Q: What does RPBE//r2SCAN+rVV10 give for the etch step *RuCl2 + *Cl → RuCl3(g) (the Ru is an adatom, and takes Cl from the terrace) on Ru(0001) with 1.0×10¹⁴ Cl/cm² on its terrace (1.01 nm² cell) (remark: not checked against measurements)?
A: The reaction energy to the adsorbed product in its most stable configuration found is 0.87 eV.

Q: What does r2SCAN+rVV10//rev-vdW-DF2 give for CH3C(O)2CHC(CH3)O* → CH3C(O)2CHC(CH2)O* + H* on Mo(110) (remark: not checked against measurements)?
A: The ΔE_rxn (species adsorbed separately) is -0.61 eV.